DFT results

w-AlN, substitutional Ru impurity at the Al site (Ru_Al), charge -1, spin 1, about C3v symmetry, nucleus: Ru with 4 N at 2.11 to 2.13 Å, part of the defect and with the most spin; PBEsol on HSE06 geometries (remark: transition-metal guests' couplings missed their lab check; the ground state is unsure; the orbital term is left out, and may be large); isotropic ¹⁰¹Ru hyperfine coupling a 30.4 MHz; axial ¹⁰¹Ru hyperfine coupling b (A∥ = a + 2b) 27.8 MHz
hydroxylated α-cristobalite SiO2(101) (single silanols, 4.9 OH/nm²), reaction O-SnI3* + H2O → O-SnI2(OH)* + HI (co-reactant's ligand exchange; following O-H* + SnI4 → O-SnI3* + HI; the grafted Sn is bonded to one O of the surface), computational cell spanning 1.63 nm^2; r²SCAN+rVV10; zero-point correction to the adsorption energy before reaction 0.13 eV; zero-point correction to the reaction energy (from the separated reactants to the separated products) -0.06 eV
Cu substituting for Co at the coincidence interface of B20 CoSi(001) with Ta-terminated WC-type TaN(0001), one solute atom per 1.54 nm², with TaN strained -0.5% and -1.5% to fit a 8:21 surface-cell match at 0° rotation; r2SCAN (remark: not checked against measurements; an idealized interface, with no sites tried inside the TaN; r2SCAN probably overstates its magnetism; the host has moments that may be an artifact; the interface was relaxed in a higher electronic state; the conductor would break within itself first); free-surface segregation energy from a substitutional site in bulk CoSi (negative if bound) (solute on the CoSi fracture surface) -0.93 eV
fragmentation of adsorbed CH3OH into CH3 and OH adspecies on Al-terminated NiAl(100); RPBE//rev-vdW-DF2; activation barrier from the adsorbed reactant 0.90 eV; energy of the transition state relative to the gas-phase reactant 0.38 eV
beta-Ga2O3, Ge–C complex (Ge_Ga–C_O), charge 0, spin 1/2, on the Ga site with 4 O at a mean 1.84 Å and the O site with 3 Ga at a mean 1.87 Å, about C1 symmetry, nucleus: O with 1 Ge at 1.81 Å and 3 Ga at 2.03 to 2.22 Å, 2.96 Å from the atom with the most spin; r²SCAN on HSE06 geometries (remark: in a test radical the isotropic part was over 25% off the all-electron value); isotropic ¹⁷O hyperfine coupling a -6.86 MHz; axial ¹⁷O hyperfine coupling b (A∥ = a + 2b) -2.02 MHz
5-layer stack of InSe in AbbA BccB AbbA BccB CaaC stacking, registry given bottom first, anions in caps; HSE06-D3(BJ) on r²SCAN+rVV10 geometries (remark: not checked against measurements); electrostatic potential step (vacuum above minus below) 1.3 mV; out-of-plane 2D polarization (positive upward) 0.012 pC/m
I/Si(100), coverage 8.5 I nm⁻², adsorbed on the clean p(2×2) buckled-dimer reconstruction, in-plane supercell area: 1.18 nm2; HSE06//r²SCAN+rVV10 (remark: a rebuilt layer, which a real surface needn't reach; r2SCAN+rVV10 missed its lab check on level shifts); highest occupied level of the slab's upper half (relative to vacuum) -5.75 eV; lowest unoccupied level of the slab's upper half (relative to vacuum) -4.63 eV
amorphous oxide of In and Zn in the atomic ratio 1:3, O atom (bonded to 3 In and 1 Zn; 3.66 Å from the defect) at an O vacancy (charge +2; the missing O was bonded to 3 In and 1 Zn; nearest metals In at 2.0 Å, Zn at 2.3 Å, In at 2.4 Å, In at 2.7 Å and In at 3.5 Å); r2SCAN (remark: not checked against measurements; a learned potential made the glass; includes a lasting rearrangement of the glass; without the cell's charged background, about 0.2 eV higher per unit of positive charge; with the core hole its sign may differ); initial-state O 1s binding-energy shift (relative to its element's mean in the defect-free film) 0.01 eV; initial-state O 1s binding-energy shift (relative to the same atom without the defect) -0.07 eV
single Al atom adsorbed on Nb(100); RPBE (remark: the same calculation in r2SCAN+rVV10 missed its lab check on barriers); hopping diffusion barrier in the easiest direction 1.125 eV; barrier for exchange with a surface atom 1.272 eV
the aqueous cleavage of the Si-O bond of Si(OH)3-OC2H5 (a cluster model of deposited SiO2) by H3PO4, 3 further explicit waters, etchant at 1 mol/L, associative path; ωB97M-V/C-PCM//B3LYP-D4 (remark: this method missed its lab check); Gibbs energy of the reactant complex relative to the separated reactants (25 °C) 5.0 kJ/mol; Gibbs energy of the first transition state relative to the separated reactants (Si-O forms and H transfer, 25 °C) 58.4 kJ/mol; Gibbs energy of the intermediate relative to the separated reactants (adduct, 25 °C) 45.6 kJ/mol; Gibbs energy of the second transition state relative to the separated reactants (Si-O breaks, 25 °C) 62.0 kJ/mol; Gibbs energy of the product complex relative to the separated reactants (25 °C) 10.4 kJ/mol
reaction Ti(N(CH3)2)2Cl2(g) + 3 SiH3Cl(g) → TiSi2(s) + 2 CH3NCH2(g) + SiCl2(g) + 4 H2(g) + 3 HCl(g); r²SCAN+rVV10//rev-vdW-DF2 (remark: this method missed its lab check, putting depositions too far uphill); electronic reaction energy 7.09 eV; reaction free energy with each gas at 1 bar (200 °C) 3.02 eV; reaction free energy with each gas at 1 bar (300 °C) 2.28 eV; reaction free energy with each gas at 1 bar (400 °C) 1.54 eV
amorphous mixed oxide of indium, gallium and zinc in the atomic proportions 1:1:4, Zn atom (bonded to 4 O; 3.29 Å from the defect) at interstitial H (charge -1; as a hydroxyl; nearest metals Zn at 2.5 Å, Zn at 2.5 Å, Zn at 2.5 Å, Zn at 2.8 Å and Ga at 3.2 Å); LAK on r²SCAN geometries (remark: such values missed their lab check; a learned potential made the glass; it may ionize in a larger cell; metals trap two of the electrons, and in HSE06 such forms are almost never as stable as charge +1); quadrupole coupling C_Q of ⁶⁷Zn 18.9 MHz